DFT results

MnCo2Ga3 (space group P4/mmm) by rSCAN → density of states within about 0.2 eV of the Fermi level 0.366 states/eV per atom, spin polarisation near the Fermi level -7.89 %, largest spin moment on one atom 2.856 μB
Sn3MoSe2Te6 (space group P3m1) by r2SCAN+rVV10 → volume 28.3 Å³/atom